Calculated properties

alpha-Al2O3 (space group R-3c), vacancy of O next to a vacancy of O, net spin 1 μB at charge -1 and 0 μB at charge -2
functional: r²SCAN
remark: such barriers missed their lab check, and real ones can be far lower
classical barrier for electron capture at charge state -1 (configuration-coordinate diagram): 0.13 eV
Marcus barrier for electron capture in charge state -1: 0.13 eV

3C-CSi, Cr-for-Si substitution, net magnetization 1 μB (q = +1), 2 μB (q = 0)
functional: HISS
remark: such barriers missed their lab check, and real ones can be far lower
classical activation energy for hole capture at charge 0, from the CC diagram: 0.05 eV
Marcus barrier for hole capture in charge state 0: 0.05 eV

zinc blende AsGa, Na-for-Ga substitution, net magnetization 0 μB (q = 0), 1 μB (q = -1)
functional: r²SCAN
remark: the spin is unsure; may be a broken-symmetry spin state; depends on the cell's size; from an extrapolated curve; such barriers missed their lab check, and real ones can be far lower
classical activation energy for hole capture at charge -1, from the CC diagram: 0.02 eV
Marcus barrier for hole capture in charge state -1: 0.01 eV

monoclinic HfO2, Lu–vacancy complex (Lu_Hf–V_O), O site with 3 Hf ligands, mean bond length 2.08 Å, net spin moment 0 μB when the charge is +1 and 1 μB when it is 0, metastable geometry at charge 0
functional: HISS
remark: the host also self-traps holes; such barriers missed their lab check, and real ones can be far lower
classical activation energy for hole capture at charge 0, from the CC diagram: 2.35 eV
Marcus barrier for hole capture in charge state 0: 1.80 eV